Relaxed structures from a DFT study of these cases:
- a 2-atom Re cluster on bare monoclinic HfO2(-111)
- a single Re adatom on bare monoclinic HfO2(-111)
- a 3-atom Re cluster on bare monoclinic HfO2(-111)
- a 4-atom Re cluster on bare monoclinic HfO2(-111)
- a 5-atom Re cluster on bare monoclinic HfO2(-111)
- a 6-atom Re cluster on bare monoclinic HfO2(-111)

They can include metastable forms and reference structures, such as a clean host or a free molecule. Learned potentials proposed many of the starting structures, and made any amorphous part.

A slab (Hf36O72Re2), relaxed in r2SCAN+rVV10 with the first 36 atoms held:
110
Lattice="11.8704 0 0 -4.9449 11.0328 0 0 0 27.3" pbc="T T F"
O 7.924 3.174 2
O 2.319 6.852 2
O -3.286 10.529 2
O 10.59 0.416 2.448
O 4.985 4.093 2.448
O -0.62 7.771 2.448
O 4.385 0.5 2.553
O -1.22 4.177 2.553
O 5.045 7.855 2.553
O 8.164 0.628 2.949
Hf 9.442 2.306 2.904
O 2.559 4.306 2.949
Hf 3.837 5.984 2.904
O -3.046 7.983 2.949
Hf -1.768 9.662 2.904
O 1.771 1.988 3.136
O 8.036 5.665 3.136
O 2.431 9.343 3.136
Hf 3.79 2.556 3.16
Hf -1.815 6.234 3.16
Hf 4.451 9.911 3.16
Hf 6.25 0.095 3.445
Hf 0.579 0.316 3.425
Hf 0.645 3.772 3.445
Hf 6.844 3.994 3.425
Hf 6.91 7.45 3.445
Hf 1.239 7.671 3.425
O 5.826 2.098 3.943
O 0.221 5.776 3.943
O 6.486 9.454 3.943
O -0.571 2.208 4.154
O 5.695 5.886 4.154
O 0.09 9.564 4.154
O 8.513 3.06 4.492
O 2.908 6.738 4.492
O -2.697 10.416 4.492
O 3.736 2.89 5.134
O -1.877 6.571 5.133
O 4.388 10.23 5.125
O 6.63 0.181 5.49
O 1.031 3.852 5.504
O 7.296 7.514 5.502
O 0.228 0.263 5.733
O 6.499 3.947 5.731
O 0.889 7.619 5.73
Hf 5.477 2.021 6.032
Hf -0.137 5.711 6.045
Hf 6.163 9.375 6.042
O 4.211 0.435 6.222
O -1.388 4.102 6.208
Hf -0.285 2.233 6.273
Hf 5.977 5.915 6.277
O 4.888 7.781 6.257
Hf 0.382 9.597 6.27
O 9.629 1.681 6.546
Hf 8.541 3.528 6.477
O 4.025 5.348 6.547
Hf 2.928 7.212 6.488
Hf -2.683 10.871 6.522
O -1.55 9.035 6.58
Hf 8.367 0.078 6.728
Hf 2.763 3.753 6.743
Hf -2.815 7.457 6.773
O 2.425 9.187 7.045
O 1.77 1.829 7.054
O 8.027 5.517 7.079
O 7.211 1.915 7.275
O 1.615 5.601 7.287
O -3.983 9.265 7.268
O -1.088 6.562 7.644
O 5.17 10.309 7.599
O 4.537 2.917 7.651
O -0.271 2.652 8.294
O 5.962 6.237 8.331
O 0.426 10.106 8.273
O 8.798 3.553 8.584
O 3.228 7.23 8.617
O -2.409 10.915 8.669
O 8.032 0.002 8.833
O 2.429 3.678 8.836
O -3.138 7.349 8.86
Hf 1.415 1.745 9.345
Hf 7.615 2.011 9.325
Hf 7.74 5.4 9.263
Hf 1.992 5.668 9.336
Hf 2.032 9.146 9.367
O 6.214 8.762 9.483
Hf -3.652 9.334 9.468
Hf 4.472 3.259 9.619
Hf 5.095 10.553 9.575
O 0.178 0.075 9.688
O 6.516 3.832 9.743
Hf -1.124 6.791 9.711
O 0.891 7.445 9.676
O 5.709 1.526 9.815
O 0.102 5.097 9.834
Hf 4.994 7.154 9.802
Hf -0.506 10.919 9.833
Hf -1.186 3.393 9.896
O 9.465 1.606 10.218
O 3.876 5.293 10.244
O -1.563 9.073 10.222
O 3.289 1.725 10.315
O 9.523 5.211 10.292
O 3.904 9.018 10.338
O 0.353 2.57 10.783
O 0.993 10.015 10.774
O 6.711 6.439 10.854
Re 7.73 7.87 11.85
Re -2.002 8.273 12.027

A slab (Hf36O72Re2, net moment 2 μB), relaxed in r2SCAN+rVV10 with the first 36 atoms held:
110
Lattice="11.8704 0 0 -4.9449 11.0328 0 0 0 27.3" pbc="T T F"
O 7.924 3.174 2
O 2.319 6.852 2
O -3.286 10.529 2
O 10.59 0.416 2.448
O 4.985 4.093 2.448
O -0.62 7.771 2.448
O 4.385 0.5 2.553
O -1.22 4.177 2.553
O 5.045 7.855 2.553
O 8.164 0.628 2.949
Hf 9.442 2.306 2.904
O 2.559 4.306 2.949
Hf 3.837 5.984 2.904
O -3.046 7.983 2.949
Hf -1.768 9.662 2.904
O 1.771 1.988 3.136
O 8.036 5.665 3.136
O 2.431 9.343 3.136
Hf 3.79 2.556 3.16
Hf -1.815 6.234 3.16
Hf 4.451 9.911 3.16
Hf 6.25 0.095 3.445
Hf 0.579 0.316 3.425
Hf 0.645 3.772 3.445
Hf 6.844 3.994 3.425
Hf 6.91 7.45 3.445
Hf 1.239 7.671 3.425
O 5.826 2.098 3.943
O 0.221 5.776 3.943
O 6.486 9.454 3.943
O -0.571 2.208 4.154
O 5.695 5.886 4.154
O 0.09 9.564 4.154
O 8.513 3.06 4.492
O 2.908 6.738 4.492
O -2.697 10.416 4.492
O 3.736 2.91 5.136
O -1.87 6.589 5.124
O 4.404 10.254 5.128
O 6.641 0.181 5.495
O 1.033 3.846 5.499
O 7.301 7.539 5.498
O 0.233 0.27 5.731
O 6.492 3.944 5.735
O 0.886 7.628 5.736
Hf 5.478 2.032 6.03
Hf 6.152 9.372 6.03
Hf -0.117 5.707 6.058
O 4.214 0.433 6.174
O -1.391 4.101 6.184
O 4.874 7.787 6.188
Hf -0.281 2.245 6.269
Hf 5.984 5.929 6.278
Hf 0.371 9.601 6.278
Hf 8.54 3.545 6.491
Hf 2.925 7.189 6.49
Hf -2.67 10.91 6.492
O 9.64 1.673 6.568
O 4.052 5.351 6.594
O -1.556 9.039 6.609
Hf 8.382 0.093 6.719
Hf -2.819 7.426 6.748
Hf 2.757 3.776 6.763
O 8.021 5.517 7.047
O 2.438 9.188 7.03
O 1.761 1.854 7.062
O 7.212 1.912 7.277
O 1.626 5.599 7.259
O -3.979 9.293 7.272
O -1.147 6.515 7.63
O 5.186 10.246 7.64
O 4.514 2.868 7.66
O -0.279 2.696 8.285
O 6.03 6.447 8.284
O 0.459 10.159 8.288
O 8.816 3.547 8.598
O 3.269 7.305 8.624
O -2.345 10.956 8.606
O 3.1 11.029 8.823
O 2.442 3.706 8.867
O -3.19 7.376 8.861
Hf 2.208 9.114 9.227
Hf 7.594 1.991 9.322
Hf 7.666 5.456 9.337
O 0.758 7.536 9.272
Hf -3.603 9.394 9.317
Hf 1.418 1.834 9.361
Hf 2.093 5.724 9.432
O 0.247 0.153 9.637
Hf 4.478 3.228 9.624
O 6.491 3.772 9.616
Hf 5.162 10.609 9.605
Hf -1.224 6.91 9.667
Hf -1.254 3.44 9.845
O 0.055 5.113 9.761
Hf -0.563 10.832 9.835
O 5.727 1.426 9.926
Hf 5.113 7.17 9.895
O 6.384 8.864 9.858
O 4.031 5.261 10.132
O 9.464 1.605 10.225
O -1.781 9.047 10.235
O 3.278 1.676 10.328
O -2.369 5.297 10.33
O 3.981 9.1 10.317
O 0.318 2.659 10.792
O 6.631 6.291 10.779
O 0.932 9.741 10.838
Re 0.846 7.72 11.338
Re 0.74 5.54 11.752

A slab (Hf36O72Re2, net moment 2 μB), relaxed in r2SCAN+rVV10 with the first 36 atoms held:
110
Lattice="11.8704 0 0 -4.9449 11.0328 0 0 0 27.3" pbc="T T F"
O 7.924 3.174 2
O 2.319 6.852 2
O -3.286 10.529 2
O 10.59 0.416 2.448
O 4.985 4.093 2.448
O -0.62 7.771 2.448
O 4.385 0.5 2.553
O -1.22 4.177 2.553
O 5.045 7.855 2.553
O 8.164 0.628 2.949
Hf 9.442 2.306 2.904
O 2.559 4.306 2.949
Hf 3.837 5.984 2.904
O -3.046 7.983 2.949
Hf -1.768 9.662 2.904
O 1.771 1.988 3.136
O 8.036 5.665 3.136
O 2.431 9.343 3.136
Hf 3.79 2.556 3.16
Hf -1.815 6.234 3.16
Hf 4.451 9.911 3.16
Hf 6.25 0.095 3.445
Hf 0.579 0.316 3.425
Hf 0.645 3.772 3.445
Hf 6.844 3.994 3.425
Hf 6.91 7.45 3.445
Hf 1.239 7.671 3.425
O 5.826 2.098 3.943
O 0.221 5.776 3.943
O 6.486 9.454 3.943
O -0.571 2.208 4.154
O 5.695 5.886 4.154
O 0.09 9.564 4.154
O 8.513 3.06 4.492
O 2.908 6.738 4.492
O -2.697 10.416 4.492
O 3.726 2.904 5.121
O -1.864 6.561 5.131
O 4.399 10.265 5.134
O 6.635 0.164 5.498
O 1.031 3.86 5.498
O 7.302 7.531 5.497
O 0.229 0.265 5.737
O 6.494 3.954 5.73
O 0.893 7.618 5.732
Hf -0.112 5.691 6.034
Hf 6.141 9.386 6.032
Hf 5.484 2.031 6.053
O 4.221 0.422 6.214
O -1.39 4.107 6.221
O 4.875 7.79 6.178
Hf -0.278 2.247 6.278
Hf 5.975 5.92 6.277
Hf 0.38 9.593 6.27
Hf 8.53 3.501 6.494
Hf 2.935 7.227 6.488
O -1.578 9.025 6.541
Hf -2.67 10.897 6.497
O 9.659 1.669 6.587
O 4.045 5.369 6.594
Hf -2.825 7.448 6.719
Hf 8.36 0.097 6.755
Hf 2.785 3.751 6.751
O 8.051 5.497 7.044
O 1.754 1.84 7.058
O 2.431 9.205 7.052
O 7.233 1.926 7.243
O 1.627 5.603 7.287
O -3.996 9.268 7.28
O 4.466 2.885 7.6
O -1.067 6.584 7.642
O 5.172 10.227 7.657
O -0.255 2.73 8.296
O 6.062 6.474 8.287
O 0.357 9.944 8.292
O 3.249 7.267 8.604
O -2.388 10.899 8.606
O 8.816 3.574 8.664
O -3.165 7.349 8.818
O 8.026 0.026 8.856
O 2.429 3.674 8.881
Hf 7.811 5.445 9.224
O 6.352 3.868 9.307
Hf 2.016 5.692 9.338
Hf 2.068 9.162 9.35
Hf -3.6 9.343 9.33
Hf 1.394 1.765 9.354
Hf 7.604 2.003 9.446
O 5.609 1.417 9.545
O 0.223 0.089 9.625
Hf -1.093 6.926 9.608
Hf 5.137 10.581 9.618
Hf 4.388 3.128 9.66
O 0.924 7.472 9.697
O 0.117 5.155 9.841
Hf 5.027 7.177 9.818
Hf -1.17 3.473 9.89
O 6.386 8.787 9.912
Hf -0.549 10.812 9.852
O 9.576 1.557 10.185
O -1.743 8.935 10.233
O -2.285 5.407 10.299
O 3.857 5.379 10.26
O 3.94 9.032 10.317
O 3.219 1.589 10.376
O 0.339 2.597 10.791
O 1.011 10.019 10.778
O 6.552 6.152 10.854
Re 6.386 4.198 11.322
Re 7.241 2.426 12.247

A slab (Hf36O72Re2, net moment 2 μB), relaxed in r2SCAN+rVV10 with the first 36 atoms held:
110
Lattice="11.8704 0 0 -4.9449 11.0328 0 0 0 27.3" pbc="T T F"
O 7.924 3.174 2
O 2.319 6.852 2
O -3.286 10.529 2
O 10.59 0.416 2.448
O 4.985 4.093 2.448
O -0.62 7.771 2.448
O 4.385 0.5 2.553
O -1.22 4.177 2.553
O 5.045 7.855 2.553
O 8.164 0.628 2.949
Hf 9.442 2.306 2.904
O 2.559 4.306 2.949
Hf 3.837 5.984 2.904
O -3.046 7.983 2.949
Hf -1.768 9.662 2.904
O 1.771 1.988 3.136
O 8.036 5.665 3.136
O 2.431 9.343 3.136
Hf 3.79 2.556 3.16
Hf -1.815 6.234 3.16
Hf 4.451 9.911 3.16
Hf 6.25 0.095 3.445
Hf 0.579 0.316 3.425
Hf 0.645 3.772 3.445
Hf 6.844 3.994 3.425
Hf 6.91 7.45 3.445
Hf 1.239 7.671 3.425
O 5.826 2.098 3.943
O 0.221 5.776 3.943
O 6.486 9.454 3.943
O -0.571 2.208 4.154
O 5.695 5.886 4.154
O 0.09 9.564 4.154
O 8.513 3.06 4.492
O 2.908 6.738 4.492
O -2.697 10.416 4.492
O 3.73 2.894 5.133
O -1.866 6.563 5.13
O 4.399 10.248 5.13
O 6.634 0.181 5.499
O 1.038 3.858 5.504
O 7.293 7.534 5.5
O 0.226 0.262 5.734
O 6.497 3.947 5.734
O 0.886 7.611 5.738
Hf -0.117 5.695 6.029
Hf 6.146 9.382 6.033
Hf 5.472 2.039 6.05
O 4.215 0.425 6.206
O -1.387 4.104 6.201
O 4.873 7.789 6.205
Hf -0.278 2.242 6.275
Hf 5.968 5.921 6.296
Hf 0.374 9.598 6.272
Hf 8.542 3.524 6.483
Hf 2.934 7.218 6.493
Hf -2.671 10.891 6.501
O 9.642 1.669 6.569
O 4.025 5.363 6.582
O -1.573 9.023 6.563
Hf 8.368 0.078 6.735
Hf -2.835 7.438 6.731
Hf 2.798 3.732 6.779
O 8.041 5.51 7.039
O 2.418 9.2 7.03
O 1.757 1.832 7.053
O 7.224 1.922 7.275
O 1.616 5.59 7.292
O -3.996 9.268 7.278
O 4.524 2.902 7.645
O -1.09 6.562 7.641
O 5.172 10.239 7.649
O -0.278 2.697 8.289
O 6.022 6.396 8.3
O 0.381 10.033 8.289
O 8.812 3.573 8.614
O 3.199 7.285 8.631
O -2.394 10.899 8.613
O 8.018 0.005 8.823
O -3.179 7.352 8.825
O 2.403 3.642 8.885
Hf 7.584 2.003 9.327
Hf 7.714 5.423 9.252
Hf 1.972 5.682 9.305
Hf 2.052 9.144 9.338
Hf -3.608 9.352 9.329
Hf 1.392 1.767 9.362
O 0.206 0.105 9.626
O 6.488 3.8 9.648
Hf -1.15 6.895 9.612
O 0.868 7.455 9.635
Hf 5.115 10.604 9.613
Hf 4.414 3.122 9.748
O 5.68 1.43 9.799
O 0.082 5.14 9.819
Hf -1.198 3.461 9.874
Hf 5.027 7.252 9.872
O 6.362 8.836 9.874
Hf -0.552 10.786 9.888
O 3.918 5.287 10.045
O 9.456 1.603 10.214
O -1.749 8.939 10.232
O -2.339 5.352 10.304
O 3.922 9.074 10.318
O 3.223 1.573 10.379
O 0.304 2.589 10.785
O 6.675 6.255 10.797
O 0.98 9.935 10.783
Re 5.259 5.055 11.666
Re 4.533 4.761 13.648

A slab (Hf36O72Re2), relaxed in r2SCAN+rVV10 with the first 36 atoms held:
110
Lattice="11.8704 0 0 -4.9449 11.0328 0 0 0 27.3" pbc="T T F"
O 7.924 3.174 2
O 2.319 6.852 2
O -3.286 10.529 2
O 10.59 0.416 2.448
O 4.985 4.093 2.448
O -0.62 7.771 2.448
O 4.385 0.5 2.553
O -1.22 4.177 2.553
O 5.045 7.855 2.553
O 8.164 0.628 2.949
Hf 9.442 2.306 2.904
O 2.559 4.306 2.949
Hf 3.837 5.984 2.904
O -3.046 7.983 2.949
Hf -1.768 9.662 2.904
O 1.771 1.988 3.136
O 8.036 5.665 3.136
O 2.431 9.343 3.136
Hf 3.79 2.556 3.16
Hf -1.815 6.234 3.16
Hf 4.451 9.911 3.16
Hf 6.25 0.095 3.445
Hf 0.579 0.316 3.425
Hf 0.645 3.772 3.445
Hf 6.844 3.994 3.425
Hf 6.91 7.45 3.445
Hf 1.239 7.671 3.425
O 5.826 2.098 3.943
O 0.221 5.776 3.943
O 6.486 9.454 3.943
O -0.571 2.208 4.154
O 5.695 5.886 4.154
O 0.09 9.564 4.154
O 8.513 3.06 4.492
O 2.908 6.738 4.492
O -2.697 10.416 4.492
O 3.735 2.893 5.128
O -1.856 6.583 5.122
O 4.382 10.272 5.144
O 6.655 0.166 5.506
O 1.03 3.852 5.496
O 7.294 7.532 5.495
O 0.233 0.283 5.73
O 6.48 3.932 5.741
O 0.909 7.643 5.746
Hf 5.514 2.009 6.046
Hf -0.119 5.698 6.025
Hf 6.118 9.403 6.043
O 4.215 0.431 6.158
O -1.393 4.115 6.218
O 4.872 7.781 6.175
Hf -0.3 2.259 6.306
Hf 5.98 5.914 6.258
Hf 0.393 9.618 6.278
Hf 8.515 3.505 6.504
Hf 2.941 7.229 6.503
Hf -2.664 10.895 6.465
O 9.649 1.678 6.565
O 4.035 5.341 6.561
O -1.548 9.037 6.604
Hf 2.773 3.763 6.716
Hf -2.841 7.443 6.705
Hf 8.406 0.1 6.83
O 8.037 5.507 7.025
O 1.757 1.836 7.059
O 2.433 9.223 7.132
O -3.975 9.3 7.24
O 7.224 1.902 7.292
O 1.599 5.586 7.268
O 4.465 2.841 7.644
O -1.08 6.566 7.631
O 5.172 10.211 7.655
O -0.267 2.697 8.337
O 6.005 6.386 8.26
O 0.434 10.207 8.279
O 8.867 3.542 8.615
O 3.25 7.158 8.568
O -2.375 10.96 8.593
O 2.384 3.685 8.834
O -3.18 7.393 8.769
O 8.196 0.125 9.038
Hf 1.412 1.723 9.219
Hf 7.661 5.479 9.291
Hf 1.995 5.689 9.308
Hf -3.59 9.357 9.282
Hf 2.069 9.185 9.362
O 6.415 3.831 9.464
O 0.898 7.533 9.515
O 0.265 0.061 9.627
Hf 7.564 2.091 9.55
Hf 4.413 3.237 9.599
Hf -1.122 7.031 9.565
O 6.396 8.699 9.772
Hf 5.172 10.336 9.773
O 5.64 1.542 9.944
Hf -1.312 3.761 9.864
Hf 5.043 7.048 9.866
Hf -0.534 10.882 9.87
O 0.119 5.257 9.984
O 3.843 5.251 10.242
O -2.35 5.554 10.241
O -1.723 8.997 10.186
O 3.186 1.701 10.317
O 3.885 8.824 10.302
O 0.172 2.472 10.842
O 6.591 6.196 10.765
O 0.963 9.978 10.774
Re 10.635 1.462 11.642
O 5.309 10.732 11.808
Re 8.959 2.836 11.852

A slab (Hf36O72Re2, net moment 2 μB), relaxed in PBEsol with the first 36 atoms held:
110
Lattice="11.8704 0 0 -4.9449 11.0328 0 0 0 27.3" pbc="T T F"
O 7.924 3.174 2
O 2.319 6.852 2
O -3.286 10.529 2
O 10.59 0.416 2.448
O 4.985 4.093 2.448
O -0.62 7.771 2.448
O 4.385 0.5 2.553
O -1.22 4.177 2.553
O 5.045 7.855 2.553
O 8.164 0.628 2.949
Hf 9.442 2.306 2.904
O 2.559 4.306 2.949
Hf 3.837 5.984 2.904
O -3.046 7.983 2.949
Hf -1.768 9.662 2.904
O 1.771 1.988 3.136
O 8.036 5.665 3.136
O 2.431 9.343 3.136
Hf 3.79 2.556 3.16
Hf -1.815 6.234 3.16
Hf 4.451 9.911 3.16
Hf 6.25 0.095 3.445
Hf 0.579 0.316 3.425
Hf 0.645 3.772 3.445
Hf 6.844 3.994 3.425
Hf 6.91 7.45 3.445
Hf 1.239 7.671 3.425
O 5.826 2.098 3.943
O 0.221 5.776 3.943
O 6.486 9.454 3.943
O -0.571 2.208 4.154
O 5.695 5.886 4.154
O 0.09 9.564 4.154
O 8.513 3.06 4.492
O 2.908 6.738 4.492
O -2.697 10.416 4.492
O 3.733 2.905 5.136
O -1.87 6.585 5.123
O 4.403 10.253 5.127
O 6.637 0.182 5.493
O 1.031 3.847 5.499
O 7.299 7.539 5.495
O 0.235 0.27 5.727
O 6.493 3.941 5.731
O 0.884 7.624 5.733
Hf 5.473 2.028 6.024
Hf 6.148 9.366 6.023
Hf -0.118 5.702 6.053
O 4.21 0.429 6.174
O -1.396 4.099 6.179
O 4.871 7.784 6.184
Hf -0.278 2.247 6.266
Hf 5.985 5.93 6.275
Hf 0.373 9.602 6.276
Hf 8.534 3.541 6.49
Hf 2.918 7.183 6.489
Hf -2.675 10.906 6.492
O 9.642 1.674 6.572
O 4.053 5.349 6.589
O -1.557 9.039 6.609
Hf 8.382 0.094 6.72
Hf -2.82 7.427 6.746
Hf 2.757 3.779 6.77
O 8.016 5.515 7.046
O 2.435 9.187 7.023
O 1.756 1.852 7.067
O 7.211 1.907 7.274
O 1.627 5.595 7.262
O -3.98 9.29 7.268
O -1.154 6.51 7.625
O 5.183 10.242 7.633
O 4.513 2.869 7.654
O -0.275 2.716 8.28
O 6.03 6.449 8.28
O 0.46 10.16 8.286
O 8.808 3.545 8.598
O 3.276 7.303 8.612
O -2.345 10.953 8.608
O 3.099 11.024 8.821
O 2.444 3.706 8.871
O -3.198 7.375 8.855
O 0.746 7.534 9.243
Hf 2.211 9.1 9.213
Hf 7.592 1.987 9.317
Hf 7.661 5.449 9.328
Hf -3.605 9.393 9.311
Hf 1.418 1.832 9.354
Hf 2.102 5.734 9.443
O 0.241 0.153 9.619
Hf 4.474 3.222 9.618
O 6.487 3.765 9.615
Hf 5.16 10.604 9.594
Hf -1.234 6.922 9.652
Hf -1.26 3.429 9.843
O 0.062 5.122 9.767
Hf -0.561 10.824 9.832
O 5.726 1.421 9.932
Hf 5.112 7.165 9.892
O 6.387 8.867 9.872
O 4.038 5.26 10.131
O 9.464 1.603 10.215
O -1.782 9.036 10.227
O 3.279 1.669 10.319
O -2.363 5.297 10.309
O 3.986 9.093 10.305
O 0.311 2.648 10.786
O 6.63 6.282 10.773
O 0.923 9.717 10.837
Re 0.887 7.705 11.312
Re 0.655 5.544 11.707

A slab (Hf36O72Re2, net moment 2 μB), relaxed in rev-vdW-DF2 with the first 36 atoms held:
110
Lattice="11.8704 0 0 -4.9449 11.0328 0 0 0 27.3" pbc="T T F"
O 7.924 3.174 2
O 2.319 6.852 2
O -3.286 10.529 2
O 10.59 0.416 2.448
O 4.985 4.093 2.448
O -0.62 7.771 2.448
O 4.385 0.5 2.553
O -1.22 4.177 2.553
O 5.045 7.855 2.553
O 8.164 0.628 2.949
Hf 9.442 2.306 2.904
O 2.559 4.306 2.949
Hf 3.837 5.984 2.904
O -3.046 7.983 2.949
Hf -1.768 9.662 2.904
O 1.771 1.988 3.136
O 8.036 5.665 3.136
O 2.431 9.343 3.136
Hf 3.79 2.556 3.16
Hf -1.815 6.234 3.16
Hf 4.451 9.911 3.16
Hf 6.25 0.095 3.445
Hf 0.579 0.316 3.425
Hf 0.645 3.772 3.445
Hf 6.844 3.994 3.425
Hf 6.91 7.45 3.445
Hf 1.239 7.671 3.425
O 5.826 2.098 3.943
O 0.221 5.776 3.943
O 6.486 9.454 3.943
O -0.571 2.208 4.154
O 5.695 5.886 4.154
O 0.09 9.564 4.154
O 8.513 3.06 4.492
O 2.908 6.738 4.492
O -2.697 10.416 4.492
O -1.873 6.589 5.138
O 4.4 10.255 5.142
O 3.731 2.911 5.151
O 6.643 0.184 5.507
O 1.037 3.849 5.512
O 7.304 7.541 5.51
O 0.231 0.268 5.748
O 6.489 3.941 5.752
O 0.882 7.623 5.753
Hf 5.474 2.032 6.045
Hf 6.149 9.371 6.045
Hf -0.119 5.705 6.075
O 4.208 0.429 6.19
O -1.399 4.098 6.193
O 4.868 7.784 6.202
Hf -0.279 2.249 6.29
Hf 5.986 5.932 6.301
Hf 0.373 9.603 6.299
Hf 8.532 3.537 6.511
Hf 2.917 7.181 6.511
Hf -2.677 10.901 6.514
O 9.641 1.669 6.594
O 4.052 5.345 6.615
O -1.557 9.034 6.632
Hf 8.38 0.085 6.749
Hf 2.755 3.77 6.797
Hf -2.82 7.418 6.777
O 1.756 1.849 7.094
O 8.016 5.513 7.076
O 2.433 9.185 7.056
O 7.205 1.903 7.312
O 1.619 5.591 7.3
O -3.987 9.284 7.307
O 4.515 2.858 7.698
O -1.147 6.5 7.671
O 5.185 10.231 7.677
O -0.282 2.712 8.322
O 6.023 6.446 8.326
O 0.451 10.159 8.325
O 8.817 3.543 8.632
O -2.342 10.952 8.644
O 3.276 7.3 8.653
O 2.441 3.702 8.915
O -3.195 7.37 8.902
O 3.098 11.022 8.864
O 0.748 7.531 9.313
Hf 2.199 9.101 9.27
Hf 1.417 1.829 9.408
Hf 7.59 1.984 9.368
Hf 7.661 5.451 9.384
Hf -3.607 9.39 9.363
Hf 2.092 5.729 9.492
O 0.236 0.152 9.67
Hf 4.472 3.219 9.676
O 6.485 3.768 9.662
Hf -1.23 6.915 9.718
Hf 5.152 10.599 9.654
O 0.061 5.117 9.84
Hf -1.264 3.428 9.901
O 6.383 8.86 9.929
Hf -0.562 10.82 9.895
O 5.727 1.418 9.993
Hf 5.105 7.16 9.955
O 4.031 5.255 10.204
O 9.456 1.601 10.291
O -1.788 9.033 10.301
O 3.271 1.665 10.396
O -2.37 5.291 10.389
O 3.973 9.088 10.382
O 6.634 6.281 10.842
O 0.314 2.643 10.852
O 0.933 9.725 10.894
Re 0.891 7.688 11.426
Re 0.71 5.517 11.812

A slab (Hf36O72Re2, net moment 2 μB), relaxed in PBEsol with the first 36 atoms held:
110
Lattice="11.8704 0 0 -4.9449 11.0328 0 0 0 27.3" pbc="T T F"
O 7.924 3.174 2
O 2.319 6.852 2
O -3.286 10.529 2
O 10.59 0.416 2.448
O 4.985 4.093 2.448
O -0.62 7.771 2.448
O 4.385 0.5 2.553
O -1.22 4.177 2.553
O 5.045 7.855 2.553
O 8.164 0.628 2.949
Hf 9.442 2.306 2.904
O 2.559 4.306 2.949
Hf 3.837 5.984 2.904
O -3.046 7.983 2.949
Hf -1.768 9.662 2.904
O 1.771 1.988 3.136
O 8.036 5.665 3.136
O 2.431 9.343 3.136
Hf 3.79 2.556 3.16
Hf -1.815 6.234 3.16
Hf 4.451 9.911 3.16
Hf 6.25 0.095 3.445
Hf 0.579 0.316 3.425
Hf 0.645 3.772 3.445
Hf 6.844 3.994 3.425
Hf 6.91 7.45 3.445
Hf 1.239 7.671 3.425
O 5.826 2.098 3.943
O 0.221 5.776 3.943
O 6.486 9.454 3.943
O -0.571 2.208 4.154
O 5.695 5.886 4.154
O 0.09 9.564 4.154
O 8.513 3.06 4.492
O 2.908 6.738 4.492
O -2.697 10.416 4.492
O 3.728 2.889 5.133
O -1.865 6.564 5.128
O 4.396 10.245 5.13
O 6.633 0.182 5.498
O 1.035 3.857 5.501
O 7.291 7.536 5.498
O 0.226 0.261 5.729
O 6.5 3.947 5.728
O 0.887 7.611 5.735
Hf 5.468 2.033 6.044
Hf -0.117 5.688 6.023
Hf 6.142 9.376 6.026
O 4.211 0.425 6.201
O -1.394 4.104 6.193
O 4.871 7.785 6.205
Hf -0.278 2.243 6.269
Hf 5.969 5.921 6.295
Hf 0.378 9.598 6.268
Hf 8.535 3.525 6.481
Hf 2.929 7.214 6.497
Hf -2.677 10.891 6.499
O 9.643 1.671 6.569
O 4.027 5.361 6.575
O -1.568 9.024 6.564
Hf 8.367 0.082 6.738
Hf -2.832 7.443 6.729
Hf 2.798 3.736 6.777
O 1.752 1.83 7.05
O 8.037 5.514 7.036
O 2.416 9.197 7.034
O 7.222 1.921 7.276
O 1.618 5.586 7.288
O -3.996 9.268 7.273
O 4.531 2.908 7.639
O -1.091 6.558 7.633
O 5.168 10.239 7.64
O -0.276 2.721 8.278
O 6 6.379 8.309
O 0.384 10.047 8.282
O 8.801 3.569 8.614
O 3.212 7.272 8.628
O -2.395 10.899 8.61
O 8.015 0.007 8.823
O -3.178 7.355 8.815
O 2.406 3.637 8.872
Hf 7.72 5.423 9.243
Hf 1.39 1.763 9.349
Hf 7.586 2.002 9.325
Hf 1.974 5.68 9.312
Hf 2.054 9.137 9.327
Hf -3.605 9.352 9.321
O 0.2 0.105 9.605
Hf -1.149 6.894 9.599
O 0.867 7.456 9.614
Hf 5.112 10.603 9.601
Hf 4.397 3.106 9.736
O 6.477 3.815 9.678
O 5.678 1.433 9.8
O 0.089 5.145 9.84
Hf -1.194 3.462 9.866
Hf 5.035 7.26 9.881
O 6.362 8.847 9.88
Hf -0.549 10.78 9.881
O 3.855 5.278 10.139
O 9.457 1.599 10.2
O -1.745 8.935 10.218
O -2.329 5.348 10.281
O 3.921 9.072 10.311
O 3.216 1.567 10.377
O 0.301 2.578 10.773
O 6.734 6.297 10.785
O 0.98 9.925 10.771
Re 5.351 5.024 11.573
Re 4.83 4.643 13.588
